DFT results

r2SCAN+U predicts that triclinic Cr3Sb(PO4)6 [P1] has a calculated band gap of 0.27 eV. HSE06 predicts that triclinic Ca2MoN3 [P-1] has a calculated band gap of 1.86 eV. HSE06 gives cubic Cs2SrSnCl6 [Fm-3m] a calculated band gap of 4.39 eV. r2SCAN+U predicts that monoclinic Li2Fe(AsO4)(CO3) [P2_1/m] has a net moment of 0.00 μB/atom.